## SiO$_{2}$(101) (α-cristobalite, 4.9 single silanols/nm²), reaction O-H* + GeCl4 + NH3 → O-GeCl3* + NH3·HCl (first ligand exchange), 1.63 nm² supercell
HSE06-D3(BJ)//r2SCAN+rVV10 with a ωB97M-V cluster correction results
remark: r2SCAN+rVV10 missed its lab check on barriers
barrier height ΔE‡ referenced to the adsorbed reactant state: 0.19 eV
transition-state energy relative to the separated reactants: -1.01 eV
activation barrier for the reverse reaction, starting from the adsorbed products: 0.78 eV

## amorphous In-Ga oxide (In:Ga = 1:5), O atom (bonded to 1 In and 2 Ga; 2.83 Å from the defect) at an O vacancy with one H 3.2 Å away (charge -1; as H on metal; the missing O was bonded to 3 Ga; the metals nearest to the vacant site are Ga at 1.6 Å, In at 1.8 Å, Ga at 2.1 Å, Ga at 3.1 Å and Ga at 3.4 Å)
HSE06 on r2SCAN geometries results
remark: such values missed their lab check; a learned potential made the glass; metals trap two of the electrons, and in HSE06 such forms are almost never as stable as charge +1
¹⁷O C_Q: -6.36 MHz

## interstitial oxygen near the interface between SiO$_{2}$ and Si(111), 0.7 Å into the Si from interface 2, bonded to 2 Si at charge 0, bonded to 2 Si at charge -2
r2SCAN results
remark: one site in one model; its rebonding leaves an atom further out short of a bond; the defect moves or rebonds away from this site; its depth differs with its charge; the same calculation in HSE06 missed its lab check
defect effective U parameter centered on charge state -1: -1.75 eV

## diamond(111), with one H on each top C atom, after adsorbing 1.1 HCl per nm², removal of one surface atom as CCl(g), 0.88 nm² surface cell
r2SCAN+rVV10 results
remark: not checked against measurements; a rebuilt layer, which a real surface needn't reach; an upper bound
removal energy at the easiest site found, with any ligands taken from the surface: 10.09 eV